First-principles data

According to r2SCAN meta-GGA, a Zn atom (bonded to 5 O; to 4 O without the defect; 3.83 Å from the defect) at interstitial H (charge +1; as a hydroxyl; nearest metals Zn at 2.4 Å, Zn at 2.4 Å, In at 2.6 Å, Zn at 2.7 Å and In at 2.9 Å) in a-InGaZnO$_4$ (cooling rate 3 K/ps) (remark: not checked against measurements; a learned potential made the glass; without the cell's charged background, about 0.2 eV higher per unit of positive charge; with the core hole its sign may differ) has a Zn 1s binding energy shift in the initial-state approximation, relative to the Zn mean in the pristine film of -0.12 eV and a ΔE$_B$(Zn 1s, initial state) with respect to the same site in the defect-free cell of -0.04 eV.